DFT results

Task: estimate the DFT (PBE) result for Pb2SnTe4 (Ama2) (remark: doubtful).
Answer: conduction-band effective mass 0.36 m_0

Q: What does PBE+D3(BJ) give for ZrHf2S4Se2 (P3m1)?
A: The conduction-band effective mass is 0.51 m_0.

Task: estimate the DFT (PBEsol) result for InGaO3 (R3c) (+3% biaxial strain in the (0001) plane).
Answer: conduction-band effective mass 0.15 m_0

Q: What does DFT (PBEsol) give for rhombohedral ordered In0.4Al0.6N (R3m) (+2% biaxial strain in (0001), no Poisson relaxation)?
A: The conduction-band effective mass is 0.15 m_0.

Q: What does DFT (LDA) give for trigonal Al3PAs2 (P3m1)?
A: The conduction-band effective mass is 0.32 m_0.

Task: estimate the WC result for tetragonal CaCl2 (under an applied pressure of 6 GPa).
Answer: conduction-band effective mass 0.80 m_0

Task: estimate the DFT (PBE) result for orthorhombic ordered Hf0.25Zr0.75O2 (Amm2) (-3% biaxial strain in (001), no Poisson relaxation).
Answer: conduction-band effective mass 0.88 m_0

Task: estimate the DFT (PBEsol) result for paratellurite (TeO2).
Answer: conduction-band effective mass 0.84 m_0

Q: What does r²SCAN+rVV10 give for monoclinic SnSi5 (P2_1/m)?
A: The conduction-band effective mass is 0.26 m_0.

Task: estimate the DFT (r2SCAN) result for Ca3Sn2O7 (Cmcm).
Answer: conduction-band effective mass 0.43 m_0

Task: estimate the DFT (r2SCAN) result for monoclinic ordered Zr0.5Hf0.5O2 (P2_1/c) (remark: doubtful).
Answer: conduction-band effective mass 0.82 m_0

Task: estimate the DFT (PBEsol) result for cubic LiLaHfTiO6 (F-43m) (under an applied pressure of 10 GPa).
Answer: conduction-band effective mass 0.56 m_0

Task: estimate the rev-vdW-DF2 result for rhombohedral GeSnBr2I2 (R3m).
Answer: conduction-band effective mass 0.35 m_0

Task: estimate the WC result for a 2D sheet of WSeTe (+2% equibiaxial in-plane strain).
Answer: conduction-band effective mass 0.33 m_0

Q: What does DFT (r2SCAN) give for monoclinic La3YO6 (Pm) (-1% (001) biaxial strain)?
A: The conduction-band effective mass is 1.23 m_0.

Task: estimate the DFT (PBE) result for La2PbSnO6 (R-3).
Answer: conduction-band effective mass 0.98 m_0

Task: estimate the DFT (r2SCAN) result for orthorhombic HfSn3O8 (Pmmm) (under an applied pressure of 3 GPa).
Answer: conduction-band effective mass 0.23 m_0

Q: What does GLLB-SC give for 4H-SiC (P63mc) (-0.8% biaxial strain in the (0001) plane)?
A: The conduction-band effective mass is 0.36 m_0.
Measurements on unstrained SiC (4H, P63mc) find an electron mass of 0.36 m_e (conductivity).

Q: What does DFT (r2SCAN) give for CsRbZrF6 (P-3m1) (+1.5% uniaxial strain along [1-100]) (remark: doubtful)?
A: The conduction-band effective mass is 4.22 m_0.

Task: estimate the DFT (PBEsol) result for tetragonal Ba2S3 (I4_1md) (+3% axial strain in the [001] direction).
Answer: conduction-band effective mass 0.61 m_0

Q: What does DFT (PBE) give for orthorhombic InAlPAs (Pmm2) (+1% axial strain in the [100] direction)?
A: The conduction-band effective mass is 0.11 m_0.

Q: What does PBE+D3(BJ) give for rhombohedral ordered In0.5Ga0.5Se (R3m)?
A: The conduction-band effective mass is 0.07 m_0.

Task: estimate the r²SCAN+D3(BJ) result for hexagonal ordered In0.5Ga0.5S (P-6m2).
Answer: conduction-band effective mass 0.19 m_0

Task: estimate the mBJ result for ZrTiO4 (P-4m2) (at 6 GPa) (remark: doubtful).
Answer: conduction-band effective mass 1.82 m_0